DFT results

crystal, case, method, remark, result
reaction Ru(cymene)(chd)* → Ru(cymene)* + chd* on Ru(10-15), "chd: 1,3-cyclohexadiene, cymene: p-cymene", harmonic transition-state theory on RPBE//rev-vdW-DF2, -, base-10 logarithm of the forward reaction rate constant in s⁻¹ at 200 °C 10.9; base-10 logarithm of the forward reaction rate constant in s⁻¹ at 300 °C 11.4; base-10 logarithm of the forward reaction rate constant in s⁻¹ at 400 °C 11.7; log10 of the backward rate constant in site⁻¹ s⁻¹ at 300 °C and unit coverages 2.7; log10 of the probability of reaction per surface impingement from the gas at 300 °C 0.0
"Tl-doped SiGe (F-43m, 6.25% of Si sites substituted, 1.5×10²¹ cm⁻³)", "ordered alloy, periodically repeated neutral dopants, lattice constants fixed at the undoped r2SCAN values, no SOC", r²SCAN, not checked against measurements, L-valley offset from the conduction band edge in the undoped material 0.421 eV; change with doping in the height of the L valley above the conduction band edge 0.029 eV